compound & symmetry & theory & result \\
\hline
tetragonal Li$_2$MnGe & No. 139 & r²SCAN & ΔE$_f$ -0.17 eV/atom \\
orthorhombic Sr$_5$GeP$_2$ & No. 62 & r²SCAN & mass density 3.75 g/cm^3; E$_{hull}$ (compound itself excluded from the hull) 40 meV atom⁻¹; atomisation energy per atom 3.44 eV/atom \\
LiFe2AlSi2 & P4mm & r²SCAN & ΔE$_f$ -0.15 eV/atom \\
triclinic Au$_2$SbSe$_3$ & No. 2 & r²SCAN+rVV10 & ΔE$_f$ -0.10 eV/atom \\